compound, symmetry, case, method, remark, mean phonon-defect scattering rate from the mass change alone (2 THz) [ns⁻¹], mean phonon-defect scattering rate from the mass change alone (3 THz) [ns⁻¹], mean phonon-defect scattering rate from the mass change alone (4 THz) [ns⁻¹], mean phonon-defect scattering rate from the mass change alone (6 THz) [ns⁻¹], mean phonon-defect scattering rate from the mass change alone (8 THz) [ns⁻¹], mean phonon-defect scattering rate from the mass change alone (12 THz) [ns⁻¹]
beta-Si3N4, P63/m, "V on Si's site, charge +1, no free-carrier scattering, 1e20 defects/cm³", HSE06 (partly with r2SCAN force constants) + T-matrix and Boltzmann transport, the same calculation in r2SCAN missed its lab check on dopants that give free carriers; this method makes the pure crystal's conductivity far too high, 0.091, 0.68, 1.9, 18, 34, 28